Computed values

reaction CCl2Br(g) + e⁻ → CCl2⁺(g) + Br(g) + 2e⁻ by PBE0-D3(BJ)//ωB97X-D3(BJ) (remark: not checked against measurements) → thermochemical threshold E_th(0 K) 11.43 eV
gas-phase dissociative electron attachment e⁻ + GaMe(NCO) → Ga(NCO) + CH3⁻ by PBE0-D3(BJ)//ωB97X-D3(BJ) (remark: not checked against measurements) → thermochemical threshold E_th(0 K) 1.05 eV